Formula; Symmetry; Functional; Wavenumber of the lowest-lying optical phonon at the Brillouin zone centre (negative if imaginary) [cm-1]; Orientation-averaged phonon thermal conductivity at 300 K [W m-1 K-1]; Basal-plane (⊥ c) lattice thermal conductivity at T = 300 K [W m-1 K-1]; Lattice thermal conductivity κL along c at 300 K [W m-1 K-1]; Orientation-averaged phonon thermal conductivity at 300 K for isotopically pure material [W m-1 K-1]
Sc3InN4; I4/mmm; PET-OMat-S (machine-learned potential); 170.6; 13.60; 14.22; 12.37; 13.61